First-principles data

bare InAs(110) surface, recoil ejection of In from the surface, 6.49 eV primary knock-on atom In, 0.72 Å deeper than the outermost atom, 3 In–As bonds to the slab, directed along the normal toward vacuum, 1.57 nm² cell, 0 K, one simulation by r²SCAN molecular dynamics → displacement of In along the outward surface normal after 139.29 fs 3.56 Å, displacement of In along the outward surface normal after 162.51 fs 4.01 Å, displacement of In along the outward surface normal after 193.27 fs 4.54 Å, displacement of In along the outward surface normal after 227.64 fs 5.08 Å